rev-vdW-DF2 gives the dissociation step *Al(CH3)2I → *Al(CH3)I + *CH3 on the (111) facet of Mo (remark: this method puts whole depositions too far uphill) a ΔrE for separately adsorbed species of 0.04 eV.
rev-vdW-DF2 gives the reaction Ta(N(CH3)2)4(NH)* → Ta(N(CH3)2)4* + NH* on N-terminated ε-TaN(10-11) (remark: this method puts whole depositions too far uphill) a ΔrE for separately adsorbed species of -0.43 eV.
rev-vdW-DF2 predicts that the reaction AlH2(Me-amd)* → AlH(Me-amd)* + H* on Al/Co-terminated CoAl(110) (Me-amd: N,N'-dimethylacetamidinate) (remark: this method puts whole depositions too far uphill) has a ΔrE for separately adsorbed species of -0.11 eV.
rev-vdW-DF2 gives the reaction Ru(C2H5)Cp(CO)2* → Ru(CH3CH)Cp(CO)2* + H* on Ru(10-15) (remark: this method puts whole depositions too far uphill) a ΔrE for separately adsorbed species of -0.65 eV.
rev-vdW-DF2//r²SCAN+rVV10 predicts that the reaction Ge2H6(g) → GeH3* + GeH3* (dissociative adsorption) at two bonded surface atoms (bare Ge and bare Ge) on otherwise H-terminated Ge(110) (1.36 nm² supercell) (remark: not checked against measurements; other bonds change too; the product isn't quite the equation's) has an energy change on going from the separated reactants to the product of -0.26 eV.
r²SCAN+rVV10 predicts that the reaction SiH4 → SiH3* + H* (dissociative adsorption) on Rh(111) surface, no adsorbates or surface termination groups (0.99 nm² supercell) (remark: not checked against measurements; other bonds change too; r2SCAN+rVV10's magnetism here may be an artefact) has an energy change on going from the separated reactants to the product of -3.89 eV.
RPBE//rev-vdW-DF2 gives the reaction CH3CHC* → CH2CHC* + H* on Ir(211) (remark: not checked against measurements) a ΔrE for separately adsorbed species of -0.21 eV.
r²SCAN+rVV10//rev-vdW-DF2 predicts that SiH2F2* dissociation to SiHF2* + H* at the (110) surface of tungsten (remark: not checked against measurements) has a ΔrE for separately adsorbed species of -0.21 eV.
r²SCAN+rVV10//rev-vdW-DF2 predicts that TiF3_ad → TiF2_ad + F_ad on Al-terminated γ-TiAl (110) (remark: this method puts whole depositions too far uphill; the energy of spin polarization is rev-vdW-DF2's; the slab's lower magnetic state isn't used) has a ΔrE for separately adsorbed species of 0.57 eV.
optB88-vdW//r²SCAN+rVV10 predicts that the reaction Mo(CO)6 → Mo(CO)5* + CO at a full inhibitor layer of CF3COOH (bound by CF3COOH + OH* → C2O2F3* + H2O; 3.4 per nm²) on amorphous SiO2 surface with an OH density of 4.1 nm⁻² (surface cell area 1.45 nm²) (remark: not checked against measurements; one patch of a glass that a learned potential made; the slab has a lower form) has an adsorbed-product state energy with respect to the isolated reactants of 0.65 eV and a reaction energy to the fully separated products, referenced to the separated reactants of 0.88 eV.
rev-vdW-DF2//r²SCAN+rVV10 predicts that the reaction Si2H6 → SiH2(SiH3)* + H* (opening one of the surface's Si-Si bonds) on Cl/Si(100)-(2×1) at one Cl per dimer atom (surface cell area 1.18 nm²) (remark: not checked against measurements) has an adsorbed-product state energy with respect to the isolated reactants of 0.62 eV.
rev-vdW-DF2 gives SiClI2(ads) → SiClI(ads) + I(ads) on Si-terminated IrSi(011) (axes b < a < c) (remark: not checked against measurements) a ΔrE for separately adsorbed species of -0.71 eV.